DFT results

mBEEF gives a Si_In center in LiCd2InTe4 (I-42m) (1 in 4) (remark: doubtful: the moment doesn't fit the electron count, so bands are partly filled on this k-mesh) a total spin moment ms of the cell of 0.502 Bohr magnetons and a largest local spin magnetic moment μ_spin of 0.089 Bohr magnetons. HLE16 predicts that a Fe_Ga center in hexagonal GaP (1 in 18) has a total spin moment ms of the cell of 5.002 Bohr magnetons and a largest local spin magnetic moment μ_spin of 3.558 Bohr magnetons.